Computed values

monoclinic HfO₂ in P2₁/c, Auᵢ, total magnetic moment 1 μB for q = +2 and 0 μB for q = +1; HSE06 (remark: one charge is never the lowest (negative U)); configuration-coordinate difference ΔQ between the q = +2 and q = +1 equilibrium geometries: 13.47 amu^½ Å; largest shift in atomic position between the relaxed +2 and +1 charge states: 0.89 Å